Computed values

Q: What does CCSD(T)//ωB97X-D3(BJ) give for the gas-phase dissociation Cu(OAc) → Cu + OAc (remark: not checked against measurements)?
A: The D_0 is 3.69 eV.

Q: What does CCSD(T)//ωB97X-D3(BJ) give for the gas-phase dissociation InH2(OSiMe3) → InH2 + OSiMe3 (remark: not checked against measurements)?
A: The D_0 is 4.27 eV.

Q: What does PBE0-D3(BJ)//ωB97X-D3(BJ) give for the gas-phase dissociation GaCl3(SMe2) → GaCl2(SMe2) + Cl (remark: not checked against measurements)?
A: The D_0 is 4.34 eV.

Q: What does r2SCAN-D4//ωB97X-D3(BJ) give for the gas-phase dissociation AlMe(OSiMe3) → Al(OSiMe3) + CH3 (remark: not checked against measurements)?
A: The D_0 is 1.50 eV.

Task: estimate the ωB97M-V//ωB97X-D3(BJ) result for bond scission in a free TaCl4(NH2) molecule to form TaCl4 and NH2 (remark: not checked against measurements).
Answer: D_0 3.58 eV

Q: What does PBE0-D3(BJ)//ωB97X-D3(BJ) give for the vapor-phase elimination of atomic I from SiI4 to give SiI3 (remark: not checked against measurements)?
A: The D_0 is 2.77 eV.

Task: estimate the B2GP-PLYP-D3(BJ)//ωB97X-D3(BJ) result for bond scission in a free BF3(NH3) molecule to form BF3 and NH3 (remark: not checked against measurements).
Answer: D_0 0.81 eV

Task: estimate the r2SCAN-D4//ωB97X-D3(BJ) result for the vapor-phase elimination of atomic Br from WBr3 to give WBr2 (remark: not checked against measurements).
Answer: D_0 3.89 eV